First-principles data

According to the study of doping limits (r²SCAN+rVV10, against HSE06's band edges), Bi2S3 (space group Pnma) has an n-type doping limit (E_CBM − E_F) of 0.11 eV and a p-type dopability limit above the valence band edge of 0.58 eV.
According to the study of doping limits (r²SCAN, against HSE06's band edges), AlIn2TlS4 (space group C2/c) has an n-type doping limit (E_CBM − E_F) of 0.98 eV.
At the the study of doping limits (r²SCAN, against HSE06's band edges) level, Sn3BaO4 (space group P-62c) shows an n-type doping limit (E_CBM − E_F) of 0.52 eV and a p-type dopability limit above the valence band edge of 0.22 eV.
At the the study of doping limits (r²SCAN, against HSE06's band edges) level, SrBi6O4(PO4)4 (space group P-1) shows an n-type doping limit (E_CBM − E_F) of 1.44 eV and a p-type dopability limit above the valence band edge of 1.85 eV.
According to the study of doping limits (r²SCAN, against HSE06's band edges), Zr6O11 (space group Pmm2) has an n-type doping limit (E_CBM − E_F) of 1.22 eV.
At the the study of doping limits (r²SCAN, against HSE06's band edges) level, Sc2OSe2 (space group C2/m) shows an n-type doping limit (E_CBM − E_F) of -0.70 eV and a p-type dopability limit above the valence band edge of -0.04 eV.
According to the study of doping limits (r²SCAN+rVV10, against HSE06's band edges), InBiBa2S5 (space group Cmc21) has an n-type doping limit (E_CBM − E_F) of 0.36 eV.
According to the study of doping limits (r²SCAN, against HSE06's band edges), WCaNa4N4 (space group Cm) has an n-type doping limit (E_CBM − E_F) of 0.30 eV.
At the the study of doping limits (r²SCAN, against HSE06's band edges) level, NdZnPO (space group R-3m) shows an n-type doping limit (E_CBM − E_F) of 0.41 eV and a p-type dopability limit above the valence band edge of -0.58 eV.
At the the study of doping limits (r²SCAN, against HSE06's band edges) level, ordered Sn0.75Ge0.25O2 (space group P-421m) shows an n-type doping limit (E_CBM − E_F) of -2.09 eV.
According to the study of doping limits (r²SCAN+rVV10, against HSE06's band edges), Hg2CdTe2S (space group Cmc21) has an n-type doping limit (E_CBM − E_F) of -0.51 eV, a p-type dopability limit above the valence band edge of -0.07 eV and a max(n-type doping limit below CBM, p-type doping limit above VBM) of -0.07 eV.
At the the study of doping limits (r²SCAN, against HSE06's band edges) level, AlMgLiP2 (space group Pna21) shows an n-type doping limit (E_CBM − E_F) of 1.20 eV.
At the the study of doping limits (r²SCAN, against HSE06's band edges) level, GaCu3Cs2S4 (space group Ibam) shows an n-type doping limit (E_CBM − E_F) of 1.77 eV.
At the the study of doping limits (r²SCAN+rVV10, against HSE06's band edges) level, GaSrSbO (space group Pnma) shows an n-type doping limit (E_CBM − E_F) of 0.03 eV and a p-type dopability limit above the valence band edge of -0.49 eV.
According to the study of doping limits (r²SCAN, against HSE06's band edges), TmNbO4 (space group C2/c) has an n-type doping limit (E_CBM − E_F) of 0.49 eV and a p-type dopability limit above the valence band edge of 1.30 eV.
At the the study of doping limits (r²SCAN+rVV10, against HSE06's band edges) level, Ga4GeSb2Te (space group I-42m) shows an n-type doping limit (E_CBM − E_F) of 0.57 eV, a p-type dopability limit above the valence band edge of -0.05 eV and a lower of the n-type and p-type doping limits of -0.05 eV.